First-principles data

Task: estimate the r2SCAN result for Rh₄Y₃CeP₄ [C2, no. 5] ((001)-plane biaxial strain: +1%).
Answer: calculated band gap 0.00 eV

Q: What does HSE06 give for AuRb₄I₂Cl [Cmmm, no. 65]?
A: The calculated band gap is 3.70 eV.

Q: What does rev-vdW-DF2 give for HfSn₂F₈ [C2/m, no. 12] ((001)-plane biaxial strain: -0.75%)?
A: The calculated band gap is 3.90 eV.

Q: What does PBE0 give for PoBiBr [P3m1, no. 156] (uniaxially strained by +3% along [11-20], zero transverse strain)?
A: The calculated band gap is 1.68 eV.

Q: What does HSE06 give for Hf₆CN₂ [P-31m, no. 162] ((10-10)-plane biaxial strain: -1.5%)?
A: The calculated band gap is 0.00 eV.

Q: What does HISS give for Sc3Te4 [I-43d]?
A: The calculated band gap is 0.00 eV.

Q: What does GW (G0W0 from HSE06) give for YKCs₂Br₆ [Fm-3m, no. 225] ((001)-plane biaxial strain: +3.6%)?
A: The calculated band gap is 6.85 eV.

Q: What does N12-SX give for GaInTi₆N₂ [P4/mmm, no. 123]?
A: The calculated band gap is 0.00 eV.

Task: estimate the r2SCAN result for potassium cobalt fluoride (KCoF₃) [P4/mmm, no. 123] (uniaxially strained by +1.5% along [001], zero transverse strain).
Answer: calculated band gap 0.00 eV

Task: estimate the HSE06 result for Mo₄TaS₆Se₄ [P3m1, no. 156].
Answer: calculated band gap 0.00 eV

Task: estimate the B3PW91 result for C₂H₈ClN₅O [P-1, no. 2] (at p = 2 GPa).
Answer: calculated band gap 6.09 eV

Task: estimate the HSE06+D3(BJ) result for C₄Se₆ [P2₁/c, no. 14] (at p = 1 GPa).
Answer: calculated band gap 1.76 eV